Calculated properties

formula	symmetry	theory	result
Sr2AsF	P4/mmm	GGA-PBEsol	calculated bandgap 0.00 eV
RuCo3Si8	Cmmm	GGA-PBE	atomic volume 13.4 Å³ per atom